DFT results

| Formula | System | Functional | Final distance of the struck atom from its site [Å] |
|---|---|---|---|
| InGaZnO4 | recoil event initiated on the oxygen sublattice, layered Ga/Zn-ordered structure (b < a < c), PKA bonded to 2 Ga and 2 Zn, 182-atom supercell at 0 K, recoil along [0.73 1 0.09], 38° from aiming at a bonded neighbour, passing 0.5 Å from the O atom 3.2 Å ahead, one trajectory after a 15.7 eV recoil | r2SCAN molecular dynamics | 2.9 |